DFT results

1. rutile germania, substitutional Os impurity at the Ge site, charge +1, spin 3/2, about D2h symmetry, nucleus: Ge with 6 O at 1.85 to 1.90 Å, 3.47 Å from the atom with the most spin, mean of 4 alike: HSE06 hybrid DFT (remark: the ground state is unsure; the isotropic part lacks core polarization) isotropic ⁷³Ge hyperfine constant -0.81 MHz, anisotropic ⁷³Ge hyperfine coupling constant b (A∥ = a + 2b) -0.13 MHz
2. germanium, substitutional Ga atom paired with a single vacancy, at the measured lattice, charge 0, spin 1/2, about Cs symmetry, nucleus: Ge with 4 Ge at 2.45 to 2.48 Å, 2.48 Å from the atom with the most spin, mean of 2 alike: r2SCAN on HSE06 geometries (remark: sensitive to the k-mesh; rough, as it's sensitive to the k-mesh; the isotropic part lacks core polarization) isotropic ⁷³Ge hyperfine constant -9.46 MHz, anisotropic ⁷³Ge hyperfine coupling constant b (A∥ = a + 2b) -2.40 MHz